| Crystal | Symmetry | System | Theory | Result |
|---|---|---|---|---|
| ZnGeO3 (zinc metagermanate) | Amm2 | [010] axis strained uniaxially by +2.4% | r²SCAN | length of lattice vector a 2.996 angstrom; unit-cell parameter b 5.701 angstrom; lattice parameter c 8.361 angstrom; ρ 4.326 g/cc; mean nearest-neighbor separation 1.805 angstrom; minimum first-shell coordination distance d_min of Ge 1.731 angstrom |
| Ta4FeCo | I422 | applied [110]–[001] shear of +3% | SevenNet-0 (machine-learned potential) | lowest zone-centre optic mode frequency (negative when imaginary) 80.92 cm⁻¹ |